Calculated properties

Calculations on V12IrSi3 in Pmmm with r²SCAN yield an imaginary dielectric function ε2 (interband only) at 0.5 eV of 127, an imaginary dielectric function ε2 (interband only) at 0.75 eV of 68, an imaginary dielectric function ε2 (interband only) at 1 eV of 57, an imaginary dielectric function ε2 (interband only) at 1.25 eV of 50, an imaginary dielectric function ε2 (interband only) at 1.5 eV of 46 and an imaginary dielectric function ε2 (interband only) at 2 eV of 31.
With r²SCAN, we obtain for LaMg2Ga2 in I4/mmm a color coordinate L* of 80, an a* (CIELAB colour) of -1, a b* of 1 and a C* value in CIELAB color space of 2.
With r²SCAN+U, we obtain for Ca3YV4O12 in Pm an elastic stiffness constant C46 of 1.6 GPa.
Calculations on ScMgIr2Ga2 in P-3m1 with r²SCAN yield a N(EF) with SOC of 0.23 per eV per atom.
With r²SCAN+rVV10, we obtain for CsErSnI6 in P312 an Er–I nearest-neighbor distance of 3.00 angstrom, a Sn–I nearest-neighbor distance of 3.16 angstrom and a Cs–I nearest-neighbor distance of 3.75 angstrom.
Calculations on CaMg5Au2 in Immm with r²SCAN yield a width of the photon-energy range with hyperbolic dispersion of 0.00 eV and an interband ε2 averaged over 800–2500 nm of 38.
With r²SCAN, we obtain for Sr2CmOsO6 in P21/c a theoretical band gap with SOC of 0.67 eV.
Calculations on K3PH6 in Cmc21 with r²SCAN yield a volume per atom of 18.7 Å^3/atom.
With r²SCAN, we obtain for MgB2C2 in Pnnm an incompressibility of 147 GPa.
Calculations on SrRuSn2 in P21/m with r²SCAN yield a spectral reflectance R(λ) at 450 nm of 41 %, a spectral reflectance R(λ) at 550 nm of 49 %, a spectral reflectance R(λ) at 633 nm of 48 % and a spectral reflectance R(λ) at 650 nm of 49 %.
Calculations on NaCaMnH6 in F-43m with r²SCAN yield a ρ_calc of 2.27 g/cm3.
With r²SCAN, we obtain for Pd2Pt4Cu in C2/m an imaginary dielectric function ε2 (interband only) at 0.5 eV of 240, an imaginary dielectric function ε2 (interband only) at 0.75 eV of 113, an imaginary dielectric function ε2 (interband only) at 1 eV of 66, an imaginary dielectric function ε2 (interband only) at 1.25 eV of 45, an imaginary dielectric function ε2 (interband only) at 1.5 eV of 35 and an imaginary dielectric function ε2 (interband only) at 2 eV of 21.
Calculations on Ti3Mo2Pd in P4/mmm with r²SCAN yield a Ti 3d orbital occupancy per atom of 2.8, an occupied Ti 3d band center relative to the Fermi level of -1.61 eV, a Mo 4d orbital occupancy per atom of 5.5, an occupied Mo 4d band center relative to the Fermi level of -1.73 eV, a Pd 4d orbital occupancy per atom of 9.2 and an occupied Pd 4d band center relative to the Fermi level of -3.82 eV.
Calculations on NbFeRuPt in Pmmm with r²SCAN (remark: metallic, and in good metals electrons carry most of the heat) yield a K/μ of 2.13, a longitudinal acoustic velocity of 5.52 km s⁻¹, a shear wave velocity of 2.96 km s⁻¹, an average acoustic velocity of 3.31 km s⁻¹, a characteristic Debye temperature Θ of 403 K and a minimum lattice thermal conductivity of 1.1 W/mK.
With r²SCAN, we obtain for Ca2Pd2Ag3 in C2/m an incompressibility of 71 GPa.
Calculations on TlPbUCl6 in P-31c with r²SCAN+U yield a magnetic moment of 0.33 Bohr magnetons per atom.
Calculations on ScCu4Ga in F-43m with r²SCAN yield a color coordinate L* of 87, an a* (CIELAB colour) of 1, a b* of 7 and a C* value in CIELAB color space of 7.
With r²SCAN+rVV10, we obtain for YScH2Br4 in P-6m2 a density of states effective mass for electrons of 14 m_0, an effective density of states for electrons at room temperature of 1.3e+21 per cm³, an energy separation to the next conduction band of 0.00 eV, a hole effective mass mp* of 2.2 m_0, a mdh* of 3.0 m_0 and an effective density of states in the valence band at room temperature of 1.3e+20 per cm³.
Calculations on Y3MgCu4 in R-3m with r²SCAN yield a g(EF) of 0.61 per eV per atom.
Calculations on La4Ag3Ga in P4/mmm with r²SCAN (remark: metallic, and in good metals electrons carry most of the heat) yield a K/μ of 2.88, a longitudinal acoustic velocity of 3.34 km s⁻¹, a shear wave velocity of 1.63 km s⁻¹, an average acoustic velocity of 1.83 km s⁻¹, a characteristic Debye temperature Θ of 180 K and a minimum lattice thermal conductivity of 0.40 W/mK.
Calculations on CsPbPdCl6 in C2 with r²SCAN+rVV10 yield an E_above_hull of 121 meV atom⁻¹, an energy of cohesion of 3.05 eV per atom, a ρ_calc of 3.74 g/cm3 and an energy of formation including the spin-orbit interaction of -1.218 eV per atom.
Calculations on Li4CrAsO6 in C2 with r²SCAN+U yield an average Bader volume per Li atom of 2.9 Å^3, an average Bader volume per Cr atom of 7.5 Å^3, an average Bader volume per As atom of 5.9 Å^3 and an average Bader volume per O atom of 12.8 Å^3.
Calculations on La3YAu4 in P4/mmm with r²SCAN yield a La 5d contribution to N(EF) in states per eV per La atom of 1.01, a La 4f contribution to N(EF) in states per eV per La atom of 0.13, an Y 4d contribution to N(EF) in states per eV per Y atom of 0.74 and an Au 5d contribution to N(EF) in states per eV per Au atom of 0.090.
Calculations on LaY4Cu5 in P4/mmm with r²SCAN yield an imaginary dielectric function ε2 (interband only) at 3 eV of 8.0 and an imaginary dielectric function ε2 (interband only) at 5 eV of 8.4.
Calculations on MnFe2I8 in C2/m with r²SCAN+U+rVV10 yield a formation energy per atom of -0.39 eV per atom.
With r²SCAN, we obtain for V2W3Mo2 in C2/m an average Bader volume per V atom of 11.1 Å^3, an average Bader volume per W atom of 16.8 Å^3 and an average Bader volume per Mo atom of 16.4 Å^3.
Calculations on RbK5F6 in C2/m with r²SCAN yield a volume per atom of 19.4 Å^3/atom.
Calculations on Na3NpPu3S8 in R-3m with r²SCAN+rVV10 shifted to the HSE06 gap yield a static index of refraction (electronic only) of 2.31, an ion-clamped dielectric constant of 5.34, a n(589 nm) of 2.55, a Δn(λ → ∞) of 0.320, an optical anisotropy Δn (589 nm) of 0.555 and a threshold energy for direct absorption of 1 per micrometer of 2.21 eV.
Calculations on Ca2MnTiO6 in P21/c with r²SCAN+U shifted to the HSE06 gap yield a n (λ = 589 nm, E nearly ⊥ ab) of 2.47, a RI at 589 nm (vibration direction 5° from a) of 2.48 and a refractive index for 589 nm light polarised parallel to the b-axis of 2.49.
Calculations on Ag2TaF8 in C2/m with r²SCAN yield a MFA critical temperature Tc of 220 K and a Curie–Weiss θ of 219 K.
Calculations on BiPtO3 in P21/m with r²SCAN yield a K/μ of 2.53, a longitudinal acoustic velocity of 4.49 km s⁻¹, a shear wave velocity of 2.28 km s⁻¹, an average acoustic velocity of 2.56 km s⁻¹, a characteristic Debye temperature Θ of 323 K and a minimum lattice thermal conductivity of 0.90 W/mK.
Calculations on Ba(NO3)Cl in Pnma with r²SCAN yield a density of states effective mass for electrons of 3.0 m_0, an effective density of states for electrons at room temperature of 1.3e+20 per cm³, an energy separation to the next conduction band of 0.00 eV, a hole effective mass mp* of 5.1 m_0, a mdh* of 6.8 m_0 and an effective density of states in the valence band at room temperature of 4.4e+20 per cm³.